First-principles data

crystal & space group & case & functional & remark & result \\
\hline
TaNbMo2 intermetallic & C2/m, no. 12 & - & AM05 & - & volume per atom 16.3 A^3/atom \\
CrMo2S2Se4 & P3m1, no. 156 & (0001) in-plane biaxial strain of -3% & r²SCAN+rVV10 & not the ground state; doubtful & volume per atom 18.8 A^3/atom \\
InAl3Sb4 (indium aluminum antimonide) & R3m, no. 160 & - & hybrid DFT (HSE06) & - & computed VBM–CBM gap 1.42 eV \\
InAlAsSb & Pmm2 & -1.2% uniaxial strain along [010] & HISS+SOC & - & computed smallest direct gap 1.135 eV; E_strain 1.171 meV atom⁻¹; uniaxial tensile stress (negative in compression) -1.119 GPa \\